Calculated properties

Compound & Case & Functional & Remark & Result \\
\hline
amorphous InGaZnO4 & nearest metal to an H on metal at an O vacancy holding one H (charge -1; with two electrons trapped on metals) & LAK on r2SCAN geometries & such values missed their lab check; a learned potential made the glass; some sites may ionize in a larger cell; some sites include a lasting rearrangement of the glass; most sites are probably less stable than at charge +1 & magnitude of the ⁶⁷Zn quadrupole coupling constant C_Q, averaged over 24 sites where the metal is Zn 19.7 MHz; smallest magnitude of C_Q = e²qQ/h for ⁶⁷Zn among 24 sites where the species is Zn 7.7 MHz; largest absolute ⁶⁷Zn quadrupole coupling constant C_Q among 24 sites occupied by Zn 35.4 MHz; standard deviation (1σ) of the magnitude of the ⁶⁷Zn quadrupolar coupling constant C_Q over 24 Zn sites 6.4 MHz; magnitude of the ⁶⁷Zn quadrupole coupling constant C_Q (e²qQ/h), mean of 16 sites bonded to 3 O and 1 H 20.0 MHz; magnitude of the ⁶⁷Zn quadrupole coupling constant C_Q (e²qQ/h), mean of 7 sites bonded to 4 O and 1 H 18.5 MHz \\
amorphous In-Ga-Zn oxide (In:Ga:Zn = 4:1:1) & nearest metal to an H on metal at an O vacancy holding one H (charge -1; with two electrons trapped on metals) & r2SCAN & such values missed their lab check; a learned potential made the glass; most sites may ionize in a larger cell; some sites include a lasting rearrangement of the glass; most sites are probably less stable than at charge +1 & magnitude of the ⁶⁷Zn quadrupole coupling constant C_Q, averaged over 6 sites where the metal is Zn 23.2 MHz; smallest magnitude of C_Q = e²qQ/h for ⁶⁷Zn among 6 sites where the species is Zn 18.3 MHz; largest absolute ⁶⁷Zn quadrupole coupling constant C_Q among 6 sites occupied by Zn 32.3 MHz; standard deviation (1σ) of the magnitude of the ⁶⁷Zn quadrupolar coupling constant C_Q over 6 Zn sites 5.3 MHz \\
a-GaZnO (Ga:Zn = 1:2) & nearest metal to an H on metal at an O vacancy holding one H (charge +1) & LAK on r2SCAN geometries & such values missed their lab check; a learned potential made the glass; some sites include a lasting rearrangement of the glass & magnitude of the ⁶⁷Zn quadrupole coupling constant C_Q, averaged over 5 sites where the metal is Zn 17.8 MHz; smallest magnitude of C_Q = e²qQ/h for ⁶⁷Zn among 5 sites where the species is Zn 13.3 MHz; largest absolute ⁶⁷Zn quadrupole coupling constant C_Q among 5 sites occupied by Zn 20.5 MHz; standard deviation (1σ) of the magnitude of the ⁶⁷Zn quadrupolar coupling constant C_Q over 5 Zn sites 3.1 MHz; arithmetic mean of the unsigned ⁷¹Ga quadrupole couplings C_Q (eQV_zz/h) at 16 such gallium sites 17.1 MHz; lowest absolute value of e²qQ/h (C_Q) for ⁷¹Ga among 16 such sites occupied by gallium 8.5 MHz \\
amorphous In-Zn oxide (In:Zn = 1:5) & nearest metal to an H on metal at an O vacancy holding one H (charge -1; with two electrons trapped on metals) & LAK on r2SCAN geometries & such values missed their lab check; a learned potential made the glass; most sites may ionize in a larger cell; some sites include a lasting rearrangement of the glass; most sites are probably less stable than at charge +1 & magnitude of the ⁶⁷Zn quadrupole coupling constant C_Q, averaged over 16 sites where the metal is Zn 17.7 MHz; smallest magnitude of C_Q = e²qQ/h for ⁶⁷Zn among 16 sites where the species is Zn 9.1 MHz; largest absolute ⁶⁷Zn quadrupole coupling constant C_Q among 16 sites occupied by Zn 36.7 MHz; standard deviation (1σ) of the magnitude of the ⁶⁷Zn quadrupolar coupling constant C_Q over 16 Zn sites 8.4 MHz \\
amorphous mixed oxide of indium, gallium and zinc in the atomic proportions 3:2:1 & metal with a share of the trapped electrons at an O vacancy (charge 0) & LAK on r2SCAN geometries & such values missed their lab check; a learned potential made the glass & magnitude of the ⁶⁷Zn quadrupole coupling constant C_Q, averaged over 5 sites where the metal is Zn 21.3 MHz; smallest magnitude of C_Q = e²qQ/h for ⁶⁷Zn among 5 sites where the species is Zn 11.6 MHz; largest absolute ⁶⁷Zn quadrupole coupling constant C_Q among 5 sites occupied by Zn 27.9 MHz; standard deviation (1σ) of the magnitude of the ⁶⁷Zn quadrupolar coupling constant C_Q over 5 Zn sites 6.2 MHz \\